Computed values

When orthorhombic SnGe5Si2 (Pmm2, No. 25) is calculated with DFT (r2SCAN), the lowest optical phonon at the zone centre (negative if imaginary) is 73.13 cm⁻¹. We ran DFT (r2SCAN) on tetragonal BaIn2Sb (P4mm, No. 99) and found that its volume is 34.0 Å³ per atom. When orthorhombic AlSc2In (Pmmm, No. 47) is calculated with MS2, the density of states within about 0.2 eV of the Fermi level is 0.814 states/eV per atom and the mean Fermi velocity is 2.946 10⁵ m/s. When monoclinic InZnAs2 (P2/m, No. 10) is calculated with DFT (PBEsol), the density of states within about 0.2 eV of the Fermi level is 0.377 states/eV per atom, the mean Fermi velocity is 8.413 10⁵ m/s, the Drude plasma energy (mean over directions) is 6.773 eV and the resistivity times mean free path, ρλ (mean over directions) is 11.22 10⁻¹⁶ Ω m². We ran DFT (r2SCAN) on tetragonal Li3NbO4 (I-42m, No. 121) and found that its hole mass (harmonic mean over directions) is 2.207 m_e. When tetragonal NiCu4 (I4/m, No. 87) is calculated with DFT (r2SCAN), the volume is 11.2 Å³ per atom. When monoclinic NaLi3Be2Te2S2 (Cm, No. 8) is calculated with DFT (r2SCAN) (remark: doubtful), the hole mass (harmonic mean over directions) is 0.597 m_e. When tetragonal CsKNa2Te2 (P4mm, No. 99) (+1.2% (110) biaxial strain) is calculated with hybrid DFT (HSE06), the lattice constant a is 5.216 Å, the lattice constant c is 8.578 Å, the density is 3.368 g/cm³, the mean distance to the nearest neighbour is 3.375 Å, the shortest distance from K to its first shell of neighbours is 3.813 Å and the longest distance from K to its first shell of neighbours is 3.903 Å. We ran DFT (r2SCAN) on orthorhombic CuSn5 (Cmmm, No. 65) (remark: without LO-TO splitting) and found that its highest zone-center phonon is 166 cm⁻¹. We ran PET-OMat-S (machine-learned potential) on tetragonal Na2Mg2SbP (P4/nmm, No. 129) (superlattice, 2/2 stacking) and found that its bulk modulus is 32 GPa. When orthorhombic TiTaRu2 (Cmcm, No. 63) is calculated with PET-OMat-S (machine-learned potential), the formation energy is -0.53 eV per atom. When rhombohedral Ga4BAs4Sb (R3m, No. 160) is calculated with r2SCAN+D4, the volume is 21.9 Å³ per atom. We ran TASK on rhombohedral K2LiAs (R3m, No. 160) and found that its electron effective mass is 0.31 electron masses. We ran DFT (r2SCAN) on rhombohedral Ga3AlAs4 (R3m, No. 160) (keeping the Ga3AlP4 lattice) and found that its mean distance to the nearest neighbour is 2.362 Å and its mean distance from the As site to its 4 nearest neighbours is 2.364 Å. We ran DFT (PBEsol) on orthorhombic Ga3AlAsSb3 (Pmm2, No. 25) (remark: without LO-TO splitting) and found that its highest zone-center phonon is 331 cm⁻¹. We ran PET-OMAD-S (machine-learned potential) on ZnSi3 (P-6m2) and found that its formation energy is 0.32 eV per atom.